DFT results

W_6 on TiN(111):F, with F in all sites of the next N layer (lowest in energy among the heaped or upright isomers) was studied in r2SCAN+rVV10 (remark: the heaped form may be barely stable, or a saddle; an idealized termination), where its shortest W-W bond length in the cluster equals 2.37 angstrom, its d_min to surface F equals 2.12 angstrom, its Q_Bader of the cluster equals 1.02 e, its ms of the cluster (Hirshfeld, net) equals 0.9 Bohr magnetons and its adhesion energy of the cluster to the support, without cluster relaxation energy (positive = attractive) equals 2.41 eV.